{"formula": "monoclinic Zr3Sc2Ge4", "sg": "P21/c", "case": "(30-2) face", "xc": "PBEsol", "surface energy [J/m2]": 1.7}
{"formula": "tetragonal Ti7Ca8GeO24", "sg": "I4/m", "case": "(211) face", "xc": "r2SCAN", "surface energy [J/m2]": 1.3}
{"formula": "tetragonal VAc3N5", "sg": "I4/mcm", "case": "(101) face", "xc": "r2SCAN", "surface energy [J/m2]": 1.0}
{"formula": "SrAgBi", "sg": "P63/mmc", "case": "(11-24) surface", "xc": "r²SCAN+rVV10", "surface energy [J/m2]": 0.7}
{"formula": "monoclinic Cu2SiTe3", "sg": "Cc", "case": "(100) face", "xc": "r2SCAN", "remark": "may be polar", "surface energy [J/m2]": 0.4}
{"formula": "A15 Mo3Si", "sg": "Pm-3n", "case": "(111) surface", "xc": "PBEsol", "surface energy [J/m2]": 3.2}
{"formula": "Sr8Pd23AuO32", "sg": "I-4m2", "case": "(110) surface", "xc": "r2SCAN", "surface energy [J/m2]": 1.6}
{"formula": "ZnIn2GeN4", "sg": "I-42m", "case": "(001) surface", "xc": "r²SCAN+rVV10", "remark": "may be polar", "surface energy [J/m2]": 2.5}
{"formula": "tetragonal Bi2GaIn", "sg": "P4/nmm", "case": "(102) face", "xc": "r²SCAN+rVV10", "surface energy [J/m2]": 0.5}
{"formula": "monoclinic Nb5TiC6", "sg": "C2/m", "case": "(10-1) face", "xc": "r2SCAN", "surface energy [J/m2]": 1.6}
{"formula": "trigonal MnCu16Ca7S16", "sg": "P-3m1", "case": "(01-11) face", "xc": "r2SCAN", "surface energy [J/m2]": 0.4}
{"formula": "orthorhombic Sc4SeS2", "sg": "Cmcm", "case": "(001) face", "xc": "r²SCAN+rVV10", "surface energy [J/m2]": 1.1}
{"formula": "wurtzite CdSe", "sg": "P63mc", "case": "(21-30) surface", "xc": "r²SCAN+rVV10", "surface energy [J/m2]": 0.4}
{"formula": "tetragonal Zn2La4O", "sg": "I4/mmm", "case": "(001) face", "xc": "r²SCAN+rVV10", "surface energy [J/m2]": 0.9}
{"formula": "half-Heusler MgNiBi", "sg": "F-43m", "case": "(100) surface, no spin", "xc": "r2SCAN", "surface energy [J/m2]": 1.1}
{"formula": "Ti3SnC2 MAX phase", "sg": "P63/mmc", "case": "(20-21) surface", "xc": "r2SCAN", "surface energy [J/m2]": 1.9}
{"formula": "TiN", "sg": "P63/mmc", "case": "(10-10) surface", "xc": "r2SCAN", "surface energy [J/m2]": 2.0}
{"formula": "monoclinic Al2GaP3", "sg": "Cc", "case": "(101) face", "xc": "r2SCAN", "surface energy [J/m2]": 1.0}
{"formula": "orthorhombic Ga2TlHo6", "sg": "Immm", "case": "(010) face", "xc": "r2SCAN", "surface energy [J/m2]": 1.3}
{"formula": "orthorhombic Al2Pd3Hf3", "sg": "Cmcm", "case": "(131) face", "xc": "r2SCAN", "surface energy [J/m2]": 1.7}
{"formula": "tetragonal Pt2LuSi2", "sg": "I4/mmm", "case": "(112) face", "xc": "r2SCAN", "surface energy [J/m2]": 1.4}
{"formula": "orthorhombic TlPd5Sb3", "sg": "Cmcm", "case": "(130) face", "xc": "r2SCAN", "remark": "perhaps lowered by a distortion", "surface energy [J/m2]": 0.7}
{"formula": "trigonal Ag3La12LiGe4S28", "sg": "P3", "case": "(01-11) face", "xc": "r2SCAN", "surface energy [J/m2]": 0.7}
{"formula": "cubic LuB12", "sg": "Fm-3m", "case": "(311) face", "xc": "r²SCAN+rVV10", "surface energy [J/m2]": 3.3}